Calculated properties

The (100) surface of Ni2HfGe2 in I4/mmm (7.6 Å film) was studied in PBEsol, where its E_vac − EF equals 4.65 eV.

Substitutional bismuth on the arsenic site (site 3 of 5) in In4Ga4P3As5 in Pm, no. 6 (on 1 of 10 sublattice sites) was studied in SCAN+rVV10 (remark: doubtful: it includes the strain energy of another functional's geometry), where its energy of substitution equals 1.14 eV.

Within r2SCAN, Mg3Lu2ScN3O3 in C2/m, no. 12 is found to have an atomic volume of 11.4 Å³ per atom.

Within HSE06+D3(BJ), a two-dimensional (2D) nanosheet of HfTaS2Se2 in C2/m, no. 12 (1L nanosheet) (remark: doubtful) is found to have an E_vac − EF of 5.02 eV.

Within PBEsol, Hf substituting for Sc (9-fold site) in Sc5Si2Sb in Fmmm (1 in 20) is found to have an average DOS within approximately ±0.4 eV of the Fermi level of 1.200 states/eV per atom.

the Mg2Zn3S4Se (010) surface in Cm, no. 8 (3.9 Å slab) was studied in HSE06, where its computed Eg^dir equals 4.122 eV.

Within r2SCAN, intermetallic Ti2Co3Ir3 in R-3m, no. 166 is found to have an incompressibility of 275 GPa.

Hf2VTa6C6 in Immm was studied in PET-OMat-S (machine-learned potential), where its atomic volume equals 13.3 Å³ per atom.

A neutral sulfur vacancy (4-fold site) in CuSbS2 in P-1, no. 2 (vs. pure elements, 32 atoms/cell) was studied in r²SCAN+D3(BJ)-ATM, where its defect formation enthalpy ΔHf equals 1.51 eV.

Neutral germanium on the nickel site (next to 4 Ge and 8 Ni) in iron nickel germanide FeNi6Ge in P4/mmm, no. 123 (vs. pure elements, 32 atoms/cell) was studied in r2SCAN, where its defect formation enthalpy ΔHf equals 1.07 eV.

Within r²SCAN+SOC, substitutional magnesium on the platinum site in L11 PtCu in R-3m, no. 166 (on 1 of 16 sublattice sites) is found to have an average DOS within approximately ±0.4 eV of the Fermi level of 0.469 states/eV per atom.

Substitutional lithium on the sodium site in NaO4I in C2/c, no. 15 (on 1 of 4 sublattice sites) was studied in PBEsol, where its energy of substitution equals 0.20 eV.

Substitutional arsenic on the selenium site (next to 4 Zn) in Cd2Zn2SSe3 in P3m1, no. 156 (on 1 of 12 sublattice sites) was studied in DD-r²SCANH (remark: doubtful: a missing or small moment may come from starting with too little spin, or none), where its total magnetic moment per cell equals 0.000 μB and its max. atomic spin moment ms equals 0.000 μB.

A neutral Rh vacancy (12-fold site) in Rh3Ge2 in P-3m1 (30-atom cell, Ge-rich) was studied in HSE06 (remark: doubtful: it includes the strain energy of another functional's geometry), where its defect formation enthalpy ΔHf equals 0.79 eV.

Substitutional indium on the germanium site in orthorhombic perovskite ZnGeO3 (on 1 of 8 sublattice sites) was studied in WC (remark: doubtful: it includes the strain energy of another functional's geometry), where its energy of substitution equals 2.26 eV.

Within PBEsol, substitutional iron on the iridium site in intermetallic Ca4Ir in Pm-3m, no. 221 (on 1 of 8 sublattice sites) is found to have an average DOS within approximately ±0.4 eV of the Fermi level of 0.718 states/eV per atom, a degree of spin polarisation around EF of -7.56 % and a max. atomic spin moment ms of 2.481 μB.